Simulation summary

* K$_3$Ac$_3$NpS$_8$ [R$\bar{3}$m]: r2SCAN+rVV10 ab-plane hole mass 5.2 m_0
* V2Mn3Ga [Cmmm]: r²SCAN magnetization M 0.70 Bohr magnetons per atom